{"compound": "hydroxylated monoclinic HfO2(001) surface bearing 7.6 bridging OH per nm²", "system": "reaction O-H* + (O)2Zr(NMe2)2* → (O)3Zr(NMe2)* + HNMe2 (later ligand exchange; following O-H* + Zr(NMe2)4 → O-Zr(NMe2)3* + HNMe2 and then O-H* + O-Zr(NMe2)3* → (O)2Zr(NMe2)2* + HNMe2; the grafted Zr is bonded to three O of the surface), calculated in a cell of 1.06 square nanometers", "method": "r2SCAN+rVV10", "remark": "charges from the smooth valence density", "Bader charge of the reacting Hf atom at the transition state [e]": 2.61, "Bader charge of the reacting O atom at the transition state [e]": -1.33, "Bader charge of the reacting H atom at the transition state [e]": 0.60, "Bader charge of the reacting Zr atom at the transition state [e]": 2.54, "Bader charge of the reacting N atom at the transition state [e]": -1.29}
{"compound": "amorphous 2:1:1 indium-gallium-zinc oxide", "system": "Ga atom (bonded to 4 O; 3.38 Å from the defect) at interstitial H (charge -1; as a hydroxyl; nearest metals Zn at 2.6 Å, Ga at 2.7 Å, In at 2.7 Å, In at 2.7 Å and Zn at 3.1 Å)", "method": "r2SCAN", "remark": "such values missed their lab check; a learned potential made the glass; it may ionize in a larger cell; metals trap two of the electrons, and in HSE06 such forms are almost never as stable as charge +1", "quadrupole coupling C_Q of ⁷¹Ga [MHz]": -24.6, "field-gradient asymmetry η": 0.65}
{"compound": "SiO2 on the polar faces of GaN", "system": "Si atom (bonded to 3 O at 1.62 to 1.64 Å and 1 Si at 2.39 Å; 1.7 Å from the defect's centre; 4.3 Å into the amorphous SiO2 from the interface at the N face (000-1) of GaN) at an O vacancy (charge 0; 2.7 Å into the amorphous SiO2 from the interface at the N face (000-1) of GaN) in a stack", "method": "PBEsol ΔSCF on HSE06 geometries", "remark": "atoms' shifts narrowly missed their lab check; one small model of the interface; the frozen core made Si's shifts 12% too large in test molecules", "core-level Si 2p binding-energy shift (relative to the mean line inside the amorphous SiO2 without the defect) [eV]": -0.69, "initial-state part of the Si 2p shift (relative to the mean line inside the amorphous SiO2 without the defect) [eV]": -0.03, "final-state (screening) part of the Si 2p shift (relative to the mean line inside the amorphous SiO2 without the defect) [eV]": -0.66}
{"compound": "4H-silicon carbide", "system": "F_C-Ti_Si complex, 4H polytype, charge 0, C1 but nearly Cs symmetry, atom: the defect's F, with 1 Si and 1 Ti as neighbours", "method": "RPBE at r2SCAN's lattice", "single-atom (Einstein) wavenumber (stiffest axis, with all other atoms held) [cm-1]": 683}
{"compound": "bilayer of BiTeBr (Te-Bi-Br from the bottom) sliding from AbC AbC to AbC BcA stacking", "system": "site order: bottom to top, uppercase = anion", "method": "HSE06-D3(BJ) on r2SCAN+rVV10 geometries", "remark": "not checked against measurements", "change in the electrostatic potential step (vacuum above minus below) [mV]": 23.5, "switchable 2D polarization (half the magnitude of the change in the vertical dipole per area) [pC/m]": 0.104}
{"compound": "pristine β-Si3N4(0001)", "system": "surface Si atom (bonded to 3 N, and to C of the adsorbate; 0.2 Å below the adsorbate-free surface's top heavy atom) beside intact adsorbed C2H4, at a coverage of 0.67/nm²", "method": "HSE06 ΔSCF on r2SCAN+rVV10 geometries", "remark": "its lab check passed, but had no case like this; the surface is metastable, as it has a lower form", "core-level Si 2p3/2 binding energy (from the vacuum level of the adsorbate-free surface, calibrated to one measured line) [eV]": 106.00, "core-level Si 2p3/2 binding-energy shift (relative to the substrate's own line) [eV]": -0.82}
{"compound": "the reaction 5 Mo(N(CH3)2)4(g) + 3 SiH4(g) → Mo5Si3(s) + 16 HN(CH3)2(g) + 4 CH3NCH2(g)", "method": "ωB97M(2) with measured sublimation enthalpies and rev-vdW-DF2's formation energy of the solid", "remark": "the same calculation in ωB97M-V missed its lab check", "reaction enthalpy at 298 K [eV]": -9.19}
{"compound": "the reaction Mo((CH3)3CN)2(N(CH3)2)2* → Mo(CH3C(CH2)(CH3)N)((CH3)3CN)(N(CH3)2)2* + H* on Si-terminated tetragonal MoSi2(112) precovered with 15.7 Si per nm²", "system": "1.65 nm² cell", "method": "rev-vdW-DF2", "remark": "the surface itself rearranges; the layer rearranges into a lower form than its reference; the search may have missed a lower arrangement of the layer; the layer is metastable", "C-H distance in the transition state (breaking bond) [Å]": 1.69, "magnitude of the transition state's imaginary frequency (rigid slab) [cm-1]": 1022, "net Bader charge on the adsorbate in the transition state [e]": -1.27, "zero-point correction to the forward barrier [eV]": -0.22}
{"compound": "beta-gallium oxide", "space_group": "C2/m, monoclinic", "system": "Fe_Ga-Li_Ga complex, charge -2, spin 5/2, on the Ga site with 6 O at a mean 2.00 Å and the Ga site with 6 O at a mean 2.00 Å, about C1 symmetry, nucleus: Fe with 6 O at 1.86 to 2.24 Å, part of the defect and with the most spin", "method": "r2SCAN on HSE06 geometries", "net spin on the atom (in its Voronoi cell) [electrons]": 4.165}
{"compound": "wurtzite gallium nitride", "system": "S_N-V_N complex, charge +1, spin 1/2, about C1 symmetry, nucleus: Ga with 4 N at 1.94 to 1.95 Å, 3.16 Å from the atom with the most spin", "method": "DD-PBE0 on HSE06 geometries", "quadrupole coupling eQVzz/h of ⁶⁹Ga [MHz]": 5.03, "net spin on the atom (in its Voronoi cell) [electrons]": 0.009}
{"compound": "Ge-O bond-breaking step in wet etching of SiGe (modeled by the GeH(SiH3)2-OH cluster) by liquid water", "system": "model with 3 extra explicit waters, reacting associatively in pure water", "method": "PBE0-D3(BJ)/SMD//B3LYP-D4", "remark": "this method missed its lab check; the change with temperature is unreliable", "log10 of the Eyring rate per bond in s⁻¹ (80 °C, in pure water)": -3.3, "log10 of the Eyring rate per bond in s⁻¹ (160 °C, in pure water)": -1.8}
{"compound": "amorphous 5:1:3 indium-gallium-zinc oxide", "system": "O atom (bonded to 4 In; to 3 In without the defect; 3.60 Å from the defect) at interstitial H (charge +1; as a hydroxyl; nearest metals In at 2.6 Å, In at 2.6 Å, In at 2.7 Å, In at 2.7 Å and In at 2.8 Å)", "method": "r2SCAN", "remark": "such values missed their lab check; a learned potential made the glass", "quadrupole coupling C_Q of ¹⁷O [MHz]": 2.83, "field-gradient asymmetry η": 0.28}
{"compound": "α-Al2O3", "space_group": "R-3c", "system": "Ca on Al's site next to interstitial H, in its lowest form at each charge", "method": "HSE06", "remark": "not checked against measurements", "transition level above valence band (+1/0) [eV]": 0.71, "pressure coefficient of the transition level's height above the valence band (+1/0) [meV/GPa]": 2, "pressure coefficient of the transition level's depth below the conduction band (+1/0) [meV/GPa]": 49}
{"compound": "initial complex of InF3 with Ga(CH3)3 on the gas-phase ligand-exchange pathway to In(CH3)F2 + Ga(CH3)2F", "system": "in the singlet electronic state", "method": "ωB97X-D3(BJ)", "Ga-F distance (bond that the reaction forms) [Å]": 5.09, "Ga-F Mayer bond order (bond that the reaction forms)": 0.00}
{"compound": "palladium (100) surface, bare before adsorption, with 13.2 × 10¹⁴ Cl atoms/cm² adsorbed", "system": "reaction 1/2 Cl2(g) → Cl(surface), simulation cell with a 1.21 nm² cross-section parallel to the surface", "method": "RPBE//r2SCAN+rVV10", "remark": "r2SCAN+rVV10 missed its lab check; a rebuilt layer, which a real surface needn't reach; its electronic state is in doubt; r2SCAN+rVV10's magnetism here may be an artefact", "mean reaction energy (from zero up to this coverage) [eV]": -0.79, "mean reaction energy (from 9.9 per nm² up to this coverage) [eV]": -0.81}
{"compound": "m-ZrO2 (111) slab in vacuum (P21/c, 6 cation layers)", "system": "clean surfaces, 2 Y substituting for Zr and 1 O vacancy per 49 Å² cell, dopants in the central layers", "method": "one-shot HSE06 on r2SCAN+rVV10 orbitals and geometries", "remark": "not checked against measurements; the k-mesh can miss a band edge", "ionisation energy (face with the higher vacuum level) [eV]": 7.85, "ionisation energy (face with the lower vacuum level) [eV]": 7.61, "electron affinity (face with the higher vacuum level) [eV]": 2.72, "electron affinity (face with the lower vacuum level) [eV]": 2.47, "calculated band gap (counting any surface states) [eV]": 5.14}
{"compound": "the gas-phase silylation W(CH3)6 + Si2H6 → W(SiH3)(CH3)5 + SiH3CH3", "method": "transition-state theory with Eckart tunneling on PW6B95-D3(BJ)//ωB97X-D3(BJ)", "remark": "not checked against measurements; part of the path wasn't followed, so the barrier may be higher", "log10 of the rate constant in cm³ molecule⁻¹ s⁻¹ (100 °C, high-pressure limit)": -32.6, "log10 of the rate constant in cm³ molecule⁻¹ s⁻¹ (200 °C, high-pressure limit)": -29.3, "log10 of the rate constant in cm³ molecule⁻¹ s⁻¹ (300 °C, high-pressure limit)": -27.2, "log10 of the rate constant in cm³ molecule⁻¹ s⁻¹ (400 °C, high-pressure limit)": -25.7}
{"compound": "unmodified TiN (100) surface", "system": "ordered monolayer of the thiol C8H18S (R-SH → RS* + ½ H2, R = octyl)", "method": "r2SCAN+rVV10 on rev-vdW-DF2 geometries", "remark": "not checked against measurements; a small difference, which magnifies errors", "reaction energy per added molecule (on going from 3.20 to 3.74 per nm², negative if favourable) [eV]": -1.5}
{"compound": "Mn substituting for Al at the coincidence interface of NiAl(110) with Ta-terminated WC-type TaN(0001)", "system": "one solute atom per 1.51 nm², matched at 13:20 surface cells, rotated by 16.1°, TaN strained by 1.5% and -0.6%", "method": "RPBE", "remark": "the same calculation in r2SCAN missed its lab check; an idealized interface, with no sites tried inside the TaN; the conductor would break within itself first", "Rice-Wang change in the work of separation per solute atom (negative if embrittling) (solute on the NiAl fracture surface) [eV]": 0.32}
{"compound": "Ti2AlN", "space_group": "P63/mmc", "system": "Ir migration by the vacancy mechanism, on Al's site, paired with a vacancy of Al", "method": "optB86b-vdW on r2SCAN geometries", "remark": "the same calculation in r2SCAN missed its lab check; diffusion in real samples may be far faster", "activation energy of diffusion with equilibrium vacancies (against bulk Al) [eV]": 3.94}
{"compound": "the reactant complex of the gas-phase ligand exchange WBr5 + SiH2I2 → WBr4I + SiH2BrI", "system": "doublet", "method": "PBE0-D3(BJ)//ωB97X-D3(BJ)", "remark": "not checked against measurements; strong spin-orbit coupling is left out", "enthalpy at 298 K relative to the separated reactants [kJ/mol]": -14.5}
{"compound": "amorphous SiO2 with 4.1 Si-CH3 per nm²", "system": "one impact of a neutral 25 eV H atom, incidence angle 0° from the normal, closest approach of the incident line 0.98 Å to H 1.2 Å up and 1.54 Å to H 1.4 Å up from the top, substrate temperature 0 K, depths taken below the uppermost host atom, with negative values above it", "method": "r2SCAN molecular dynamics", "remark": "the slab is thin for this impact; one trajectory, not a mean; a learned potential made the glass", "depth of the projectile (at 0.1 fs) [Å]": -3.88, "depth of the projectile (at 1 fs) [Å]": -3.25, "depth of the projectile (at 2 fs) [Å]": -2.63, "depth of the projectile (at 2.9 fs) [Å]": -2.00, "depth of the projectile (at 3.8 fs) [Å]": -1.37, "depth of the projectile (at 4.7 fs) [Å]": -0.75}
{"compound": "HfSiO4", "space_group": "I41/amd", "system": "N on O's site next to P on Si's site, in its lowest form at each charge", "method": "HSE06", "remark": "not checked against measurements", "lowest principal value of the elastic dipole (positive if it expands the crystal) (charge 0) [eV]": -4.2, "middle principal value of the elastic dipole (positive if it expands the crystal) (charge 0) [eV]": 0.2, "highest principal value of the elastic dipole (positive if it expands the crystal) (charge 0) [eV]": 0.3}
{"compound": "clean RuAl(110) slab", "system": "surface Ru atom (bonded to 6 Al and 4 Ru, and to Pt of the adsorbate; level with the adsorbate-free surface's top heavy atom) beside intact adsorbed Pt(MeCp)Me3, at a coverage of 1.00/nm²", "method": "r2SCAN on r2SCAN+rVV10 geometries", "remark": "partly dissociated, with a bond stretched by over 18%; at best metastable, as a reacted form is lower", "Bader charge of Ru (ground state) [e]": -1.58, "Bader charge of Ru (with the core hole, counting its charge) [e]": -1.48}